First-principles data

Formula, Symmetry, Case, Theory, Remark, Result
SiGe₂, Pnnm, -, PET-OMat-S (machine-learned potential), without LO-TO splitting, highest Γ-point phonon frequency 284 cm-1
Al₃RuMn₂, P4/mmm, -, GGA-PBEsol, -, incompressibility 165 GPa
Co2AgAl, P3m1, +1% uniaxial strain along [1-100], HSE, -, calculated Eg 0.00 eV
Zn₂Hg₂SeS₃, C2, -, PET-OMAD-S (machine-learned potential), -, GH 22.87 GPa; VRH-averaged elastic modulus E 61.33 GPa; largest normal-mode wavenumber at the simulation cell's Brillouin-zone center 310.6 cm-1; enthalpy of mixing ΔH_mix from the I-42d end members HgZnS₂ and HgZnSe₂ 3.544 meV atom⁻¹; isotropic Poisson ratio (VRH) 0.341; longitudinal acoustic velocity (polycrystalline average) 3.833 km/s
Cs₂SiP₂, Ibam, cell parameters taken from Cs₂GeP₂, r²SCAN, without LO-TO splitting, highest Γ-point phonon frequency 447 cm-1
SnPbSi2O8, Cmm2, -, PET-MAD-S 1.6 (machine-learned potential), -, incompressibility 213 GPa
AgCaN, P4₂/mmc, -, r²SCANh, -, calculated minimum direct band gap 1.158 eV
RuSn2, I4/mcm, -, r²SCAN, -, electronic density of states near the Fermi level (within about 0.4 eV) 0.628 states/eV per atom